DFT results

Li2MnGe(103) slab (I4/mmm) by DFT-r2SCAN => surface energy 0.31 J m⁻²
Cu4I3Br(10-1) slab (Pm) by DFT-r2SCAN => surface energy 0.06 J m⁻²
VP(105) slab (I41md) by DFT-r2SCAN => surface energy 2.26 J m⁻²
Zn4Ge5As6Te(110) slab (F-43m) by DFT-r2SCAN => surface energy 0.63 J m⁻²
AgGaS2(110) slab (Fd-3m) by DFT-r2SCAN => surface energy 0.26 J m⁻²
Sr3YFe4Sn12 (Pm-3n), (110) surface by DFT-r2SCAN => surface energy 0.64 J m⁻²
ZrMoN2 (Pnma), (101) surface by DFT-r2SCAN => surface energy 2.03 J m⁻²
Co3MoN4(01-12) slab (R3m) by DFT-r2SCAN (remark: perhaps lowered by a distortion) => surface energy 1.77 J m⁻²
Zr2TaW2C3(112) slab (I4/mmm) by DFT-r2SCAN => surface energy 2.69 J m⁻²
S(110) slab (I41/acd) by r2SCAN+D4 => surface energy 0.11 J m⁻²
Sb2B9N9(10-12) slab (P321) by r2SCAN+rVV10 => surface energy 2.17 J m⁻²
Cd3Cr8GeS16(110) slab (P-4m2) by DFT-r2SCAN => surface energy 0.78 J m⁻²
Na2CoAlO4(111) slab (P2/m), no spin by DFT-r2SCAN => surface energy 1.00 J m⁻²
Mn5SiO12(11-1) slab (C2/m) by r2SCAN+U => surface energy 1.46 J m⁻²
β-TeO3(02-21) slab by DFT-r2SCAN => surface energy 1.45 J m⁻²
MnFeF5 (P21/c), (10-4) surface by r2SCAN+U => surface energy 0.48 J m⁻²
GeS2(221) slab (Cmcm) by DFT-r2SCAN (remark: perhaps lowered by a distortion) => surface energy 0.13 J m⁻²
MgTi3V9O16(11-26) slab (R-3m) by r2SCAN+U => surface energy 1.65 J m⁻²
CdZnSnSb2Te(01-13) slab (P3m1) by r2SCAN+rVV10 => surface energy 0.51 J m⁻²
Cu2RhIrRe2S8(01-1) slab (P-1) by DFT-r2SCAN => surface energy 0.53 J m⁻²
Rb3AsSe4(011) slab (Pnma) by DFT-r2SCAN => surface energy 0.20 J m⁻²
LiGaI4(13-3) slab (P21/c) by r2SCAN+rVV10 (remark: perhaps lowered by a distortion) => surface energy 0.14 J m⁻²
Nb6Mn6ZnGaSi4 (C2/m), (010) surface by DFT-r2SCAN => surface energy 2.34 J m⁻²
Be4As2S(116) slab (P-4m2) by r2SCAN+rVV10 => surface energy 0.75 J m⁻²
HfTi2Cr3Ge3(131) slab (Amm2) by DFT-r2SCAN => surface energy 1.82 J m⁻²
Cs5AgS2(100) slab (P21/c) by DFT-r2SCAN => surface energy 0.18 J m⁻²
CrFeB2 (Pmc21), (102) surface by DFT-PBEsol => surface energy 2.84 J m⁻²
beta-MnO2(310) slab by r2SCAN+U (remark: may be polar) => surface energy 1.56 J m⁻²
rock-salt AgI(221) slab by DFT-r2SCAN => surface energy 0.07 J m⁻²
Ag3CuTeS(100) slab (P21) by r2SCAN+rVV10 (remark: perhaps lowered by a distortion) => surface energy 0.49 J m⁻²
Y2Zr2O7(02-1) slab (P-1) by DFT-r2SCAN => surface energy 1.10 J m⁻²
Zn3AuInO5(10-11) slab (P3m1) by DFT-r2SCAN (remark: may be polar) => surface energy 1.12 J m⁻²